O vacancy close to the SiO2/Al0.25Ga0.75N interface for the two polar orientations of Al0.25Ga0.75N, 2.7 Å from the N-face Al0.25Ga0.75N (000-1) interface (interface 2) into the amorphous SiO2, bonded to 2 Si by HSE (remark: one site in one model; one charge is only metastable; includes a wider rearrangement of the stack; not converged with the cell's size; this method missed its lab check; includes rebonding) → E_T,vert(+1→+2) − E_V(Al0.25Ga0.75N) 0.55 eV, reorganisation energy released in charge state +2 after vertical charge transition from +1 3.80 eV, ΔQ (+2/+1) 13.3 amu^½ Å
monoclinic ZrO2 (P2_1/c), F-Mg pair (F_O–Mg_Zr), charge 0, spin 1/2, on the O site with 3 Zr at a mean 2.09 Å, about C1 symmetry, nucleus: Zr with 7 O at 2.05 to 2.25 Å, 2.25 Å from the atom with the most spin by PBEsol on HSE06 geometries (remark: this charge is never the stable one; the isotropic part lacks core polarization) → ⁹¹Zr dipolar hyperfine term T (A∥ = a_iso + 2T) 0.19 MHz
gas-phase dissociative ionization e⁻ + CrCpF → CrCp⁺ + F + 2 e⁻ by ωB97M-V//ωB97X-D3(BJ) (remark: not checked against measurements) → thermodynamic threshold (T = 0 K) 11.93 eV
breaking of the Ga-O bond in a cluster model of Ga2O3, GaF2(H2O)-OGa(OH)2(H2O), on reaction with HF in the aqueous phase, with 3 extra explicit water molecules and 1 M etchant, route where the new group first attaches to the metal by ωB97M-V/SMD//B3LYP-D4 (remark: this method missed its lab check; includes the metal's uptake of water; the metal may hold too few waters; forms with a further bridge, which can be much lower, were left out) → ΔE_elec of the reactant complex vs. separated reactants -119.9 kJ/mol, electronic energy change from the isolated reactants to the first TS (gallium–fluorine bond formation and hydrogen transfer) -80.3 kJ/mol, electronic energy change from separated reactants to the intermediate in which the metal has gained a ligand other than water and the bond is still intact -133.2 kJ/mol
gallium zinc oxide (amorphous, 5 Ga per 1 Zn), O atom (neighbours Ga at 1.87 Å (which has 4 O), Ga at 1.88 Å (4 O), Zn at 1.93 Å (4 O); 2.53 Å from the defect) at an O vacancy (charge 0; the missing O was bonded to 2 Ga and 1 Zn; nearest metals Ga at 1.6 Å, Ga at 1.6 Å, Zn at 2.3 Å, Ga at 2.9 Å and Ga at 3.2 Å), 1 eV smearing, energy calibration from the experimental ZnO peak position by LAK with a full core hole on r2SCAN geometries (remark: not checked against measurements; a learned potential made the glass) → σ_peak (O K-edge absorption, 1st of 3 peaks) 1.20 Mb, X-ray absorption cross-section σ at the 2nd of 3 O K-edge peaks 0.92 Mb, O K-edge XAS peak height (absolute cross section, 3rd of 3 peaks) 0.39 Mb
sinoite (Si2ON2), P-for-N substitution by G0W0 from r2SCAN + r2SCAN relaxation energies (remark: the host's gap may be too narrow; not converged with the cell's size; not checked against measurements) → (+1/0) thermodynamic transition level above the valence band edge 1.12 eV
MgO (Fm-3m), N-vacancy pair (N_O–V_O), at the global minimum of its migration energy profile by HSE (remark: a rival form or path lies close; not checked against measurements) → lowest principal elastic dipole moment at charge -1 and E_F = E_v (positive sign: defect expands the lattice) 6.8 eV, middle principal elastic dipole moment at charge -1, Fermi level at VBM (sign convention: positive expands the crystal) 7.4 eV, maximum eigenvalue of the elastic dipole tensor P_ij for q = -1 and E_F = E_VBM (positive = expansive) 7.6 eV
reactant complex of the gas-phase abstraction Rh(EtCp)(chd) + CH3 → Rh(cyclo[C(CH2CH2)CHCHCHCH])(chd) + CH4, doublet; chd: 1,3-cyclohexadiene by PW6B95-D3(BJ)//ωB97X-D3(BJ) (remark: not checked against measurements) → enthalpy relative to the separated reactants at 298 K -6.8 kJ/mol
amorphous In-Ga-Zn-O (In:Ga:Zn = 3:1:1), O atom (of a hydroxyl; neighbours In at 2.17 Å (which has 5 O), In at 2.37 Å (6 O), In at 2.55 Å (6 O); H at 0.993 Å; 0.99 Å from the defect) at interstitial H (charge +1; as a hydroxyl; nearest metals In at 2.4 Å, Zn at 2.6 Å, In at 2.6 Å, In at 2.9 Å and Ga at 3.0 Å), 1 eV smearing, energy calibration from the experimental ZnO peak position by r2SCAN with half a core hole (remark: such values missed their lab check; a learned potential made the glass) → O K-edge absorption onset at a cross section of 0.25 Mb 532.63 eV, absorption-weighted mean photon energy ⟨E⟩ at the O K edge from 528 to 548 eV 539.69 eV, photon energy of the 1st of 5 absorption maxima at the oxygen K edge 536.7 eV, E_peak (O K-edge XAS, 2nd of 5 peaks) 538.8 eV, O K-edge XANES peak position (peak 3 of 5) 540.0 eV, photon energy of the 4th of 5 absorption maxima at the oxygen K edge 541.7 eV
gas-phase reaction of Ru(CH2CHCHCH2)(CO)2 with CH3CH2I giving the oxidative-addition product Ru(CH2CHCHCH2)(C2H5)I(CO)2 by transition-state theory with Eckart tunneling on ωB97M-V//ωB97X-D3(BJ) (remark: this method missed its lab check on rates; may be far slower at low pressure; backside and radical paths weren't searched) → decadic logarithm of the reaction rate constant in cm³ per molecule per second at 100 °C in the high-pressure limit -24.8, decadic logarithm of the reaction rate constant in cm³ per molecule per second at 200 °C in the high-pressure limit -22.9, decadic logarithm of the reaction rate constant in cm³ per molecule per second at 300 °C in the high-pressure limit -21.6, decadic logarithm of the reaction rate constant in cm³ per molecule per second at 400 °C in the high-pressure limit -20.7
the reaction cyclo[CH2CHCHCHCHCHCHCH]* + O* → cyclo[CCHCH2CHCHCHCHCH]* + OH* on Rh(100) by optB88-vdW//rev-vdW-DF2 (remark: not checked against measurements) → reaction energy at infinite separation of the adsorbed species 0.27 eV
α-cristobalite SiO2(101) surface with a single-silanol density of 4.9 nm⁻², reaction O-Ta(NMe2)4* + O3 → O-Ta(NMe2)3(NMeCH2-OOOH)* (oxidant's insertion; following O-H* + Ta(NMe2)5 → O-Ta(NMe2)4* + HNMe2; the grafted Ta is bonded to one O of the surface), surface supercell of 1.63 nm² by RPBE//r2SCAN+rVV10 (remark: not checked against measurements; a higher saddle may lie on the way; a spin crossing wasn't calculated; an electron probably moves on adsorption; its electronic state is in doubt; one determinant describes ozone poorly; the surface has already gained unpaired spins) → activation energy from the adsorbed state 0.59 eV
indium zinc oxide (amorphous, 1 In per 1 Zn), Zn atom (bonded to 3 O; to 4 O without the defect; 1.65 Å from the defect) at an O vacancy (charge 0; the missing O was bonded to 1 In and 2 Zn; nearest metals Zn at 1.7 Å, In at 1.8 Å, Zn at 2.3 Å, Zn at 3.4 Å and Zn at 3.5 Å) by LAK on r2SCAN geometries (remark: such values missed their lab check; a learned potential made the glass; the structure isn't a minimum in HSE06) → ⁶⁷Zn quadrupole coupling constant (C_Q) 21.2 MHz
amorphous In-Ga-Zn oxide (In:Ga:Zn = 5:1:6), O atom (bonded to 2 In and 1 Zn at 1.94 to 2.11 Å), defect-free, quenched sample 6 by HSE06 on r2SCAN geometries (remark: such values missed their lab check; a learned potential made the glass) → NQCC C_Q for ¹⁷O 4.41 MHz
AlN(0001) with a 3:4 ratio of adsorbed F to top-layer Al, Al atom (bonded to 3 C, and to F of the surface) of intact adsorbed AlMe3, 1.00 nm⁻² coverage by r2SCAN+rVV10 (remark: the slab has an unscreened polarization field; a bond of the surface opens) → shortest Al–C bond length 1.92 Å, maximum bond distance r_max(Al–C) 2.03 Å, Al–F bond length to the surface 1.79 Å, vertical offset Δz from the highest non-H atom of the pre-adsorption surface 0.9 Å
hexagonal La2O3 (P-3m1), Hf-vacancy pair (Hf_La–V_La), charge -3, spin 1/2, about C1 symmetry, nucleus: O with 4 La at 2.32 to 2.45 Å, 4.65 Å from the atom with the most spin by HSE (remark: not fully relaxed; probably depends on the cell's size) → ¹⁷O principal hyperfine coupling constant (smallest in magnitude) 1.69 MHz, intermediate-magnitude principal value of the ¹⁷O hyperfine tensor 1.86 MHz, oxygen-17 hyperfine interaction tensor eigenvalue farthest from zero -10.4 MHz, core correction A_1c to the ¹⁷O Fermi-contact hyperfine coupling 2.85 MHz
CuAl2 (I4/mcm), C16 structure, uniaxial tension along [100], all other stress components relaxed by r²SCAN → transverse strain ε_⊥ orthogonal to [010] and the load under an applied tensile strain of 1% -0.2 %, transverse strain ε_⊥ orthogonal to [010] and the load under an applied tensile strain of 2.5% -0.5 %, transverse strain ε_⊥ orthogonal to [010] and the load under an applied tensile strain of 5% -0.9 %, transverse strain ε_⊥ orthogonal to [010] and the load under an applied tensile strain of 7.5% -1.2 %, transverse strain ε_⊥ orthogonal to [010] and the load under an applied tensile strain of 8.1% -1.1 %, transverse strain ε_⊥ orthogonal to [010] and the load under an applied tensile strain of 8.8% -1.1 %
O vacancy near the interfaces of HfO2 over SiO2 on Si(110), 0.5 Å into the amorphous SiO2 from interface 1, the upper (110) face of Si against SiO2, total charge 0, reaction: Si-Si + H2O → Si-OH + H-Si by RPBE (remark: one path at one site in one model; not checked against measurements) → initial-state energy relative to the isolated neutral site and gas-phase H2O 0.57 eV, energy change from the isolated neutral site and gaseous H2O to the final state 0.15 eV
OH-terminated α-Al2O3(0001) with a bridging-OH coverage of 15.3 per nm², reaction O-H* + O-TaCl4* → (O)2TaCl3* + HCl (later ligand exchange; following O-H* + TaCl5 → O-TaCl4* + HCl; the grafted Ta is bonded to one O and two OH of the surface), surface supercell of 1.37 nm² by HSE06-D3(BJ)//r2SCAN+rVV10 (remark: r2SCAN+rVV10 missed its lab check on barriers; a higher saddle may lie on the way) → ΔE‡ 0.66 eV, E_a,rev (from adsorbed products) 0.28 eV, overall activation energy, largest rise from any state to a later one, with desorption included 0.79 eV
cyclo[CCHCHCHCHCH]* + O* → cyclo[CCCHCHCHCH]* + OH* on Ir(100) by rev-vdW-DF2 (remark: not checked against measurements) → reaction energy at infinite separation of the adsorbed species -0.32 eV
NiAl (Pm-3m), F-O pair (F off-centre on a vacant Ni site and O off-centre on a vacant Ni site), CsCl type structure, 108-site supercell, 2.35 Å apart, on lattice sites 2.86 Å apart, sharing no host neighbours, F beside 2 Al, O beside 4 Al and 1 Ni by r²SCAN (remark: not checked against measurements; may include binding to the vacancies beside the guests; the interaction reaches far, so further shells and periodic images may matter) → binding energy E_b (positive values indicate an attractive interaction) 1.013 eV
β-Si3N4, P-O pair (P_Si–O_i), total spin moment of 0 μB in the +1 charge state and 1 μB in the 0 charge state, with a metastable structure in the 0 charge state by HSE (remark: the pair isn't bound at some charges; the carrier changes its orbital on the way; such barriers missed their lab check, and real ones can be far lower) → non-radiative electron-capture barrier by Marcus theory, starting from charge state +1 0.00 eV, classical h⁺ capture barrier (CCD curve crossing, q_initial = 0) 0.88 eV, non-radiative hole-capture barrier by Marcus theory, starting from charge state 0 0.97 eV
conversion of adsorbed CH3CH2OH to adsorbed CH3CHOH plus adsorbed hydrogen on Ru(0001) covered beforehand by 2.9 TMM per nm², 1.02 nm² cell, tmm: trimethylenemethane by optB88-vdW//rev-vdW-DF2 (remark: not checked against measurements) → reaction energy at infinite separation of the adsorbed species 0.70 eV
amorphous In-Ga oxide (In:Ga = 1:1), O atom (bonded to 1 In and 2 Ga; 3.72 Å from the defect) (the higher in coupling of 2 such) at interstitial H (charge -1; as a hydroxyl; nearest metals In at 2.4 Å, Ga at 2.6 Å, In at 2.8 Å, Ga at 3.1 Å and Ga at 3.3 Å) by LAK on r2SCAN geometries (remark: such values missed their lab check; a learned potential made the glass; metals trap two of the electrons, and in HSE06 such forms are almost never as stable as charge +1) → NQCC C_Q for ¹⁷O 4.36 MHz